First-principles data

- orthorhombic RbAu2AsS4 [I222]: r2SCAN meta-GGA lattice parameter along the a axis 6.228 Å, unit-cell parameter b 8.115 Å, cell length c 8.728 Å
- WMoPt4, (110) film, about 8 Å thick, with Fe for the outermost Mo: DFT (PBEsol) electron work function 5.15 eV
- trigonal MoRu6Co3 [P3m1]: PET-OMat-S (machine-learned potential) bulk modulus K 240 GPa
- Co4ZrNbGe4 [Cmmm]: SCAN (remark: doubtful: it includes the strain energy of another functional's geometry) mixing energy relative to Co2ZrGe2 and Co2NbGe2 in the I4/mmm structure 1.963 meV/atom
- SrIr2As2 [I4/mmm], (100) surface, 4.0 Å film: r2SCAN meta-GGA mean NN distance 2.527 Å, film thickness measured between the outermost atomic centers 3.450 Å, minimum distance between any two atoms 2.352 Å
- tetragonal SrCaGe [P4/nmm]: r2SCAN meta-GGA effective mass of electrons 0.37 m0
- orthorhombic TiGeTe4 [Cmc2_1]: SevenNet-0+D3(BJ) (machine-learned potential) bulk modulus K 31 GPa
- C40 TiSi2 (0001) surface [P6_222], 6.5 Å thick film: HSE06 hybrid DFT calculated E_gap 0.00 eV [expt.: bulk TiSi2 (face-centred orthorhombic, Fddd): band gap = 0 eV (a metal, no gap)]
- MgIn7 [Fm-3m], neutral Mg-on-In antisite (next to 12 In), 32-atom cell, Mg-rich: HSE06 hybrid DFT (remark: doubtful: it includes the strain energy of another functional's geometry) E_form -0.35 eV
- tetragonal Hf3TiN4 [P4/mmm], neutral Hf-site vacancy (VHf) (site 2 of 2), supercell size: 32 atoms, reference: pure elements: MACE-MPA-0 (machine-learned potential) E_form 2.27 eV
- tetragonal Zr5Co2Ga [I4/mcm], Li on the Ga site (LiGa), 1/4 substitution: DFT-LDA (remark: doubtful: it includes the strain energy of another functional's geometry) substitution energy E_sub 2.24 eV
- beta-Cr2N (10-10) surface [P-31m], 8.2 Å thick film: r2SCAN meta-GGA surface energy 2.57 J m⁻²
- Y3IrAu2In3 [P-62m], (10-10) surface, 19.8 Å film: r2SCAN meta-GGA electronic density of states near the Fermi level (within about 0.2 eV) 0.693 states/eV per atom
- tetragonal MgGa2SiAs4 (100) surface [I-42m], 5.8 Å thick film: SCAN calculated E_gap 0.00 eV
- trigonal MgPb2S2Se [P3m1], neutral Pb-site vacancy (VPb) (next to 3 S and 3 Se), supercell size: 24 atoms, reference: pure elements: DFT (PBEsol) E_form 2.34 eV
- monoclinic Pb4O2SBr2 (010) surface [C2/m], 6.1 Å thick film: HSE06 hybrid DFT mean NN distance 2.427 Å, film thickness measured between the outermost atomic centers 4.156 Å, minimum distance between any two atoms 2.053 Å
- monoclinic BaAsF (010) surface [C2/m], 6.7 Å thick film: HSE06 hybrid DFT calculated min. direct gap 1.027 eV
- tetragonal IrNi5Zn4 (101) surface [P4/mmm], 10.4 Å thick film: DFT-LDA (remark: doubtful: it includes the strain energy of another functional's geometry) surface energy 2.96 J m⁻²
- monoclinic Pb4SnSe2Te3 [Cm]: r2SCAN meta-GGA atomic volume 32.5 Å³/atom
- monoclinic In2AlF6 [C2/m]: SevenNet-l3i5 (machine-learned potential) E_f -2.77 eV per atom
- monoclinic Ni7In3 (010) surface [C2/m], 7.6 Å thick film: r²SCAN-L (remark: doubtful: it includes the strain energy of another functional's geometry) surface energy 1.50 J m⁻²
- cubic Ti2Ni [Fd-3m], Pt on the Ni site (PtNi), 1/8 substitution: DFT (PBEsol) substitution energy E_sub -1.17 eV
- NpAl2 [Fd-3m], neutral Np vacancy, 24-atom cell, Np-rich: MACE-MPA-0 (machine-learned potential) E_form 1.61 eV
- tetragonal PdZn3 (100) surface [I4/mmm], 7.5 Å thick film: r2SCAN meta-GGA surface energy 1.35 J m⁻²
- monoclinic Hf2GeSiO8 [C2], neutral O-site vacancy (VO) (next to 1 Si), supercell size: 24 atoms, reference: pure elements: MACE-MPA-0 (machine-learned potential) E_form 5.87 eV
- orthorhombic Ta2CN (110) surface [Cmc2_1], 12.4 Å thick film: r2SCAN meta-GGA electron work function 2.95 eV
- Na2CdSnS4 [I-4]: DFT (PBEsol) calculated E_gap 1.89 eV
- MgScGa [P31m], Si substituting for Ga (next to 6 Mg and 3 Sc), 1 in 9: MACE-MPA-0 (machine-learned potential) substitution energy E_sub 0.00 eV
- InGe6Te8 [R-3], sheet, 2 layers: r²SCAN+rVV10 cleaving energy 0.36 J m⁻²
- Ba3TiAl2O9 [P-3m1]: OFR2 (remark: doubtful: it includes the strain energy of another functional's geometry) E_f -2.85 eV per atom
- 1T-HfTe2, Fe on the Hf site (FeHf), 1/9 substitution: DFT (PBEsol) (remark: doubtful: it includes the strain energy of another functional's geometry) substitution energy E_sub 3.96 eV
- orthorhombic AgCu2PS4 [Pmn2_1], Au on the P site (AuP), 1/4 substitution: HSE06 hybrid DFT calculated largest gap near EF 1.593 eV, calculated energy gap between occupied and unoccupied states 0.457 eV